Calculated properties

Within DD-r2SCAN, the tin–lithium complex (Sn(Hf)–Li(i)) in monoclinic hafnium(IV) oxide (space group P2_1/c) (total magnetic moment 0 μB for q = +1 and 1 μB for q = 0) (remark: one charge is never the lowest (negative U); the host also self-traps holes; from an extrapolated curve; such barriers missed their lab check, and real ones can be far lower) is found to have a Marcus capture barrier (hole capture at charge 0) of 2.43 eV.
Within DFT-r2SCAN, the magnesium–vacancy complex (Mg(In)–V(In)) in bixbyite diindium trioxide (space group Ia-3) (6-fold O-coordinated In site (mean distance 2.18 Å) and 6-fold O-coordinated In site (mean distance 2.19 Å), total magnetic moment 4 μB for q = +2 and 3 μB for q = +1) (remark: the same atoms are lower as another defect; one charge would lose its carrier to a band; the host also self-traps holes; from an extrapolated curve; such barriers missed their lab check, and real ones can be far lower) is found to have a Marcus capture barrier (hole capture at charge +1) of 0.20 eV.
The arsenic–chlorine complex (As(Si)–Cl(C)) in 4H-carborundum (h site of Si, k site of C, net magnetization 0 μB in the +2 charge state and 1 μB in the +1 charge state, +1 charge state in a metastable structure) was studied in DFT-HSE06 (remark: other motions may carry the capture; the carrier moves to other atoms on the way, and a lower barrier may exist; such barriers missed their lab check, and real ones can be far lower), where its Marcus capture barrier (electron capture at charge +2) equals 0.02 eV.
Within DD-r2SCAN, cadmium at a substitutional site in elemental silicon (total magnetic moment 3 μB for q = +1 and 2 μB for q = 0) (remark: the spin is unsure; such barriers missed their lab check, and real ones can be far lower) is found to have a Marcus capture barrier (electron capture at charge +1) of 1.50 eV and a Marcus capture barrier (hole capture at charge 0) of 0.01 eV.
Platinum at the gallium position in gallium monophosphide (total magnetic moment 2 μB for q = +1 and 3 μB for q = 0) was studied in HISS (remark: the spin is unsure; such barriers missed their lab check, and real ones can be far lower), where its Marcus capture barrier (hole capture at charge 0) equals 0.04 eV.
Within DFT-r2SCAN, the vacancy–vacancy complex (V(O)–V(Zr)) in ordered Hf0.5Zr0.5O2 (space group Pc) (O position, neighbour shell 2 Hf + 1 Zr averaging 2.11 Å, spin moment 1 μB at q = +1, 0 μB at q = 0, metastable at q = 0) (remark: from an extrapolated curve; such barriers missed their lab check, and real ones can be far lower) is found to have a Marcus capture barrier (electron capture at charge +1) of 1.10 eV.
Within DFT-HSE06, Sn on Ga's site next to a vacancy of O in β-Ga2O3 (space group C2/m) (on the Ga site with 6 O neighbours at a mean 2.00 Å and the O site with 4 Ga neighbours at a mean 2.01 Å, net spin 1 μB at charge +2 and 0 μB at charge +1, in a metastable form at charge +2 and +1) (remark: one charge is never the lowest (negative U); the pair isn't bound at some charges; such barriers missed their lab check, and real ones can be far lower) is found to have a Marcus capture barrier (electron capture at charge +2) of 0.05 eV.
The carbon–carbon complex (C(Si)–C(Si)) in β-trisilicon tetranitride (spin magnetic moments of 1 and 0 μB in charge states -1 and -2, respectively, metastable in charge state -1) was studied in DFT-HSE06 (remark: one charge is never the lowest (negative U); the carrier changes its orbital on the way; such barriers missed their lab check, and real ones can be far lower), where its Marcus capture barrier (hole capture at charge -2) equals 0.12 eV.